At the evGW@r2SCAN level, ordered Mg0.5Hg0.5S (#12) (constrained to the MgHgSe2 lattice) shows a computed band-gap energy of 3.34 eV.
At the LDA level, ZrRhPdAl (F-43m) shows an average volume per atom of 15.5 A^3/atom.
According to PBEsol, Y6InSnC2 (#225) (constrained to the Y6SnGeC2 lattice) has a computed band-gap energy of 0.00 eV.
According to r2SCAN, MgZr2Pd3 (#123) has a ρλ along the c-axis of 16.92 10⁻¹⁶ Ω m².